With r2SCAN, we obtain for cubic hafnium carbide Hf4C3 [Pm-3m, No. 221] a bulk modulus of 216 GPa.
With r2SCAN, we obtain for rossite CaV2O6·4H2O a shear modulus of 18 GPa and a Young's modulus of 47 GPa.
With r2SCANh, we obtain for trigonal In12Ga11Si2P23 [P3m1, No. 156] a calculated band gap of 0.71 eV.
With HSE06, we obtain for tetragonal KNbTeO6 [P41, No. 76] a calculated band gap of 3.75 eV.
With SCAN, we obtain for tetragonal Cu2ZnSiSe4 [P-42m, No. 111] an energy of formation of -0.43 eV/atom.
Calculations on monoclinic Ta-Re-Pt compound Ta4RePt2 [P21/m, No. 11] with r2SCAN yield a volume of 16.6 Å³/atom.
Calculations on zincblende CdS(100) [F-43m, No. 216] with r2SCAN+rVV10 yield a surface energy of 0.74 J/m2.
With r2SCAN+rVV10, we obtain for monoclinic HgF2·H2O [P21/c, No. 14] a density of 7.00 g/cm³ and a cohesive energy of 3.01 eV/atom.
Calculations on cubic Y-Sc-Cu compound YScCu2(331) [Fm-3m, No. 225] with r2SCAN yield a surface energy of 1.36 J/m2.
Calculations on monoclinic Ba3Cu2ScInO5Te2 [C2/m, No. 12] with HSE06 yield an energy of formation of -2.10 eV/atom.
Calculations on monoclinic magnesium mercury zinc selenide Mg30HgZnSe31 [Cm, No. 8] with r2SCAN+rVV10 yield a density of 4.43 g/cm³, an energy above competing phases of 38 meV/atom and a cohesive energy of 3.62 eV/atom.
With r2SCAN, harmonic, we obtain for trigonal praseodymium neodymium fluoride PrNdF6 [P321, No. 150] a lowest optical phonon at Γ (negative if imaginary) by r2SCAN of -10 cm⁻¹, a highest phonon at Γ without the LO shift by r2SCAN of 457 cm⁻¹, a lowest phonon among the waves that double the cell (negative if imaginary) by r2SCAN of 39 cm⁻¹ and a top of the phonon spectrum by r2SCAN of 469 cm⁻¹.
Calculations on a V_Pt^0 center in orthorhombic platinum germanide Pt11Ge6 [C222, No. 21] (Pt-rich) with r2SCAN yield a defect formation energy of 0.83 eV.
With r2SCAN+rVV10, we obtain for PbSbTeSeI [R-3m] a density of 6.53 g/cm³, an energy above competing phases of 17 meV/atom and a cohesive energy of 2.94 eV/atom.
With r2SCAN, we obtain for orthorhombic Zr2MoBCN [Cmcm, No. 63] a volume of 11.8 Å³/atom.
With r2SCAN+rVV10, we obtain for orthorhombic indium gallium sulfide In2Ga4S9 [Cmc21, No. 36] a density of 4.10 g/cm³, an energy above competing phases of 23 meV/atom and a cohesive energy of 3.79 eV/atom.
Calculations on monoclinic Pr2SiO4Te with r2SCAN (remark: 4f moments left out) yield a net moment of 0.00 μB/atom.
With HSE06 with spin-orbit coupling, we obtain for tetragonal zinc beryllium telluride Zn3BeTe4 [I-42m, No. 121] an excess of the least direct gap over the band gap by HSE06 with spin-orbit coupling of 0.03 eV and a narrowing of HSE06's band gap by spin-orbit coupling of 0.31 eV.
With r2SCAN, we obtain for ScSiTe [P-3m1] a bulk modulus of 32 GPa.
Calculations on cubic magnesium titanium selenide Mg2Ti3Se8 [P213, No. 198] with r2SCAN yield an energy of formation of -1.29 eV/atom.
Calculations on CsNb6W3Si18N36 [P-6m2] with r2SCAN yield a density of 4.28 g/cm³, an energy above competing phases of 57 meV/atom, a cohesive energy of 6.14 eV/atom and a states at Fermi level of 0.11 per eV per atom.
With r2SCAN, we obtain for orthorhombic Sr-In compound Sr5In [Pnma, No. 62] an energy of formation of -0.21 eV/atom.
With r2SCAN, we obtain for triclinic yttrium hafnium gallium nitride Y6Hf12Ga4N9 [P-1, No. 2] an energy of formation of -1.35 eV/atom.
With r2SCAN, we obtain for tetragonal Cs3Cu2AlSn2S8(210) [P422, No. 89] (remark: perhaps lowered by a distortion) a surface energy of 0.21 J/m2.